First-principles data

formula  case  theory  remark  deformation energy of the surface [eV]  deformation energy of the adsorbate [eV]  interaction energy of the deformed adsorbate and surface [eV]  nonlocal dispersion term of the adsorption energy [eV]
GaMe3 adsorbed on α-cristobalite SiO2(101) with 4.9 NH2 per nm²  coverage 0.61 per nm², intact  r2SCAN+rVV10  the surface is metastable, as it has a lower form  0.27  0.24  -1.66  -0.29